compound & symmetry & system & method & calculated VBM–CBM gap [eV] \\
\hline
CrTaN2 & Cm, no. 8 & on the lattice of CrMoN2 & DFT-PBEsol & 0.00 \\
SnSi3O8 & P-4m2, no. 115 & - & HSE06@PBE & 5.54 \\
L12 Fe3Ni & - & - & DFT-PBEsol & 0.00 \\
ScAlAs2 & P3m1, no. 156 & at 4 GPa & HSEsol & 2.19 \\